Calculated properties

triclinic Mg2Ag3PdAl4 [P1, #1], +0.8% uniaxial strain along [100] by GGA-PBEsol -> N(E) within ~0.2 eV of EF 0.286 states/eV per atom, E_strain 0.403 meV atom⁻¹, uniaxial stress (+ tensile, − compressive) 0.731 GPa